Computed values

Calculations on the reaction SiH2Cl2(g) → SiHCl2* + H* (dissociative adsorption) at the two atoms of one dimer (bare Si and bare Si) on otherwise bromine-covered silicon (001)-(2×1) surface (2.36 nm² cell) with HSE06-D3(BJ)//r2SCAN+rVV10 (remark: r2SCAN+rVV10 missed its lab check on barriers) yield an activation energy from the adsorbed state of 0.41 eV, an E_TS relative to separated reactants of -0.45 eV, an activation energy of the reverse reaction of 1.93 eV and an effective energy barrier (largest climb from any state to any later state on the path) of 0.41 eV. With HSE06-D3(BJ)//r2SCAN+rVV10, we obtain for the etch step (*O)SiF3 + CH2F2(g) → *OCH2F + SiF4(g) (CH2F2 breaking the last Si-O back bond; once the site has reacted with 2 HF) on OH-terminated SiO₂(101) (α-cristobalite, single silanols, 4.9 OH nm⁻²) (1.63 nm² cell) (remark: not checked against measurements) an energy of adsorption before reaction (negative = favourable) of -0.34 eV, a ΔE_rxn with reactants and products at infinite separation of 0.04 eV, a reaction energy ΔE at the most favourable site found (isolated reactants to isolated products) of -0.05 eV, an energy of the adsorbed products relative to the separated reactants of -0.39 eV and a desorption energy of the gas-phase product of 0.42 eV. Calculations on the isolated neutral K–W diatomic system (lowest electronic state found, relative to the separate atoms) with scalar-relativistic ωB97M-V (remark: not checked against measurements) yield a V(r = 0.3 Å) of 8082.6 eV, a V(r = 0.35 Å) of 5399.2 eV, a V(r = 0.4 Å) of 3717.5 eV, a V(r = 0.45 Å) of 2606.0 eV, a V(r = 0.5 Å) of 1868.6 eV and a V(r = 0.6 Å) of 1031.8 eV. With ωB97M-V/SMD//B3LYP-D4 with no outer waters, we obtain for the aqueous [In(C₂H₆O₇P₂)(OH)(H₂O)₃] complex (octahedral, singlet, ligand bound by 2 phosphoryl O, protonated at alcohol O and phosphoryl O ×2; ligand, in any protonation state: 1-hydroxyethane-1,1-diphosphonate) an IAO-derived charge on the indium atom of 1.60 e, an intrinsic atomic orbital charge on the 1-hydroxyethane-1,1-diphosphonate ligand of -1.53 e, an IAO fragment charge of the hydroxido ligand of -0.53 e, a mean IAO charge of the aqua ligands of 0.15 e and an IAO charge on the most positive H of 0.443 e. With PBEsol, we obtain for Al-site W at the symmetric tilt grain boundary with (112) boundary plane and [11̄0] tilt axis in θ-CuAl₂ (one solute atom per 0.83 nm²) (remark: not checked against measurements; the fracture surfaces are metastable) a Rice-Wang change in cleavage work per impurity atom (negative when embrittling), impurity at its minimum-energy site on either cleaved surface of 0.18 eV. With RPBE, we obtain for Ni substituting for Si at the coincidence interface of Pnma NiSi(010) with Ta-terminated WC-type TaN(0001) (one antisite atom per 1.42 nm², matched at 5:19 surface cells, rotated by 7.4°, TaN strained by 3.5% and -3%) (remark: not checked against measurements; an idealized interface, with no sites tried inside the TaN) a segregation energy at the most stable site, relative to a substitutional site in bulk NiSi (negative = favorable segregation) of -1.65 eV. With HSE06 on r2SCAN geometries, we obtain for an O atom (bonded to 2 In, 1 Ga and 1 Zn; 3.03 Å from the defect) at interstitial H (charge +1; as a hydroxyl; nearest metals Ga at 2.3 Å, Zn at 2.6 Å, Zn at 2.8 Å, Ga at 3.3 Å and In at 3.5 Å) in amorphous InGaZnO4 of low density (5.24 g/cm³) (remark: such values missed their lab check; a learned potential made the glass; the sign means little, as η is near 1) a ¹⁷O quadrupole coupling C_Q (eQV_zz/h) of 1.80 MHz. Calculations on an In atom (bonded to 5 O; to 6 O without the defect; 2.45 Å from the defect) at an O vacancy (charge 0; the missing O was bonded to 3 In and 1 Ga; nearest metals Ga at 1.6 Å, In at 1.9 Å, In at 2.4 Å, In at 2.5 Å and In at 3.7 Å) in amorphous In-Ga oxide (In:Ga = 3:1) with r²SCAN (remark: not checked against measurements; a learned potential made the glass; with the core hole its sign may differ) yield an initial-state contribution to the In 1s binding energy shift from the average over In atoms in the defect-free film of -0.12 eV and a defect-induced initial-state shift in the In 1s binding energy of the same atom of 0.27 eV. Calculations on an isolated 1.33 nm thick (111) slab of iridium (Ir) (space group Fm3̄m) (6 atomic layers) with PBEsol on rescaled r2SCAN geometries (remark: this method missed its lab check on elements' work functions) yield a work function of 5.66 eV. Calculations on the dissociation of adsorbed CH₃CH(CH₂)OH into adsorbed CH₃C(CH₂)OH and H on Ru(0001) with harmonic transition-state theory on RPBE//rev-vdW-DF2 yield a log₁₀ of the forward rate constant k_f (s⁻¹) at 200 °C of 7.9, a log₁₀ of the forward rate constant k_f (s⁻¹) at 300 °C of 8.7, a log₁₀ of the forward rate constant k_f (s⁻¹) at 400 °C of 9.3 and a log10(k_rev/s⁻¹) at 300 °C, per site at unit coverages of 6.1. With rev-vdW-DF2, we obtain for isolated Zr atom on defective free-standing ML 1H-TaS₂ (one V_S, upper S sublayer) (where it lands from below) a net atomic charge of Zr from Bader analysis of 1.58 e, a local magnetic moment on the Zr atom from Hirshfeld partitioning of 0.00 μB, a net spin magnetization of 0 μB, a r_min(Zr–S) of 2.32 Å and a r_min(Zr–Ta) of 3.12 Å. Calculations on an O vacancy near the SiO₂/GaN interface, polar faces of GaN (5.8 Å into the amorphous SiO2 from interface 1, the Ga face, (0001), of GaN against SiO2, at a site bonded to 2 Si, Fermi level at the VBM of GaN, against O2 molecules) with r²SCAN (remark: one site in one model; includes a wider rearrangement of the stack; not converged with the cell's size; not checked against measurements) yield a formation energy, charge state +1 of 5.00 eV. With ωB97X-D3(BJ), we obtain for the reactant complex of the gas-phase ligand exchange SiH3N(CH3)2 + Zn(C2H5)2 → SiH2(CH2CH3)(N(CH3)2) + ZnH(C2H5) (singlet) a r_Zn–H (bond formed during the reaction) of 3.29 Å and a Mayer bond order (MBO) of the Zn–H bond created during the reaction of 0.00. Calculations on rutile-type TiO₂ with 1 Ge substituted for Ti per 8 formula units ((101) film clamped to the lattice of MoO2, space group P1, the ideal rutile cell's axes) with LDA (remark: the same calculation in PBEsol on the r2SCAN+rVV10 structure missed its lab check) yield an electronic dielectric constant along a of 6.04, an electronic dielectric constant ε_∞ along b of 6.34 and a clamped-ion dielectric constant in the c direction of 8.00. With rev-vdW-DF2//r2SCAN+rVV10, we obtain for the reaction O-H* + HfCl4 → O-HfCl3* + HCl at a full inhibitor layer of (dimethylamino)trimethylsilane (bound by SiMe3(NMe2) + H* → SiC3H9* + C2H7N; 3.0 per nm²) on m-ZrO₂(1̄11) hydroxylated with 4.5 bridging OH nm⁻² (1.33 nm² cell) (remark: not checked against measurements; a higher saddle may lie on the way; from a constrained structure, not a true saddle; the true top may be higher) an E_TS relative to the separated reactants of 1.05 eV, an activation barrier from the adsorbed state of 1.35 eV and a ΔE_TS, inhibited minus uninhibited surface, each at its best site of 3.01 eV. Calculations on the gas-phase reaction ZnEt2(NH3) → ZnEt2 + NH3 with ωB97M-V//PBE0-D3(BJ) (remark: not checked against measurements) yield a BDE_298 of 32.0 kJ/mol, a Gibbs energy change on reaction at 298 K and 1 bar of -8 kJ/mol, a Gibbs energy change on reaction at 500 K and 1 bar of -36 kJ/mol and a Gibbs energy change on reaction at 700 K and 1 bar of -64 kJ/mol. Calculations on S substituting for Si at the (211) twin boundary in C11b MoSi₂ (one solute atom per 0.85 nm²) with PBEsol (remark: not checked against measurements) yield a segregation energy at the most stable site, relative to a substitutional site in bulk MoSi₂ (negative = favorable segregation) of -1.09 eV. Calculations on the isolated neutral P–Os diatomic system (lowest electronic state found, classical scattering by the repulsive part of the potential, by centre-of-mass energy) with scalar-relativistic ωB97M-V (remark: not checked against measurements) yield a MTCS at 100 eV of 3.92 Å², a MTCS at 300 eV of 2.48 Å², a MTCS at 1000 eV of 1.32 Å² and a MTCS at 3000 eV of 0.674 Å². Calculations on a Zn atom (neighbours O at 1.94, 2.02, 2.02 and 2.03 Å; nearest metal In at 3.08 Å) in amorphous phase of In-Ga-Zn-O with 3:2:1 cation stoichiometry (defect-free, quenched sample 1) with r²SCAN (remark: not checked against measurements; a learned potential made the glass) yield an initial-state contribution to the Zn 1s binding energy shift from the average over Zn atoms in the defect-free film of 0.05 eV. With r²SCAN, we obtain for dissolved Ni in TaC (space group Fm-3m) (rich limits set by the pure elements or spontaneous vacancies, ignoring other compounds) (remark: not checked against measurements) a Q_int (equilibrium, Ta-rich, from the most stable site) of 5.21 eV and a Q_int (equilibrium, C-rich, from the most stable site) of 5.05 eV. Calculations on a B-on-C substitution adjacent to an O-on-C substitution in 4H-carborundum (space group P6₃mc) (4H polytype, charge +1, Cs symmetry, local vibrational mode: the only one, mainly a stretch of Si-B) with r²SCAN (remark: may lie within the host's longitudinal optical band) yield a harmonic wavenumber of 983 cm^-1, a harmonic wavenumber ν̃ after ¹¹B → ¹⁰B isotope substitution of the defect boron atom of 1016 cm^-1 and a wavenumber ν̃ in the harmonic approximation (Si-30 replacing one Si-28 atom 1.85 Å away from the defect's B) of 978 cm^-1. Calculations on the copper impurity atom on the (111) facet of platinum (Pt) (space group Fm3̄m) (unreconstructed, with the B step (close-packed, with a triangular microfacet), on the vicinal (332) surface with terraces 12.8 Å wide, one Cu per 8.3 Å of step, with Cu in place of a top-layer Pt atom at the step's foot) with PBEsol (remark: converged only to about 0.04 eV) yield a WF shift vs. the pristine surface of -0.04 eV. Calculations on the reaction La* + 3 F* + 3 SiH4(g) → La vacancy + LaH3(g) + 3 SiH3F(g) at a top La atom (originally bonded to 9 F) on LaF3(0001) (1.33 nm² cell) with RPBE//r2SCAN+rVV10 (remark: r2SCAN+rVV10 missed its lab check on which materials etch) yield an energy change of the overall reaction per etched atom of 7.49 eV. With r2SCAN+rVV10, we obtain for single Al atom on defective monolayer h-BN (free-standing, single B vacancy) (where it lands) (remark: this method missed its lab check) an absolute out-of-plane displacement from the sheet mid-plane of 0.63 Å.